DFT results

Compound  System  Functional  Remark  Kinetic energy of the slab (at 0.5 fs) [eV]  Kinetic energy of the slab (at 2.9 fs) [eV]  Kinetic energy of the slab (at 5.3 fs) [eV]  Kinetic energy of the slab (at 7.8 fs) [eV]  Kinetic energy of the slab (at 10.4 fs) [eV]  Kinetic energy of the slab (at 13.3 fs) [eV]
clean W(100) surface  one impact of a neutral 15 eV He atom, projectile launched perpendicular to the surface, aimed to miss top-layer tungsten by 1.36 Å and tungsten 1.5 Å deep by 1.23 Å, 0 K substrate, depths taken from the highest host atom, negative above it  r2SCAN molecular dynamics  one trajectory, not a mean  0.00  0.00  0.00  0.00  0.01  0.05